SnHf₂Sb₃ [P-4m2, No. 115]; BEEF-vdW; V/N: 24.3 A^3/atom
Tl2SCl6 [Immm]; DFT-PBEsol; V/N: 24.8 A^3/atom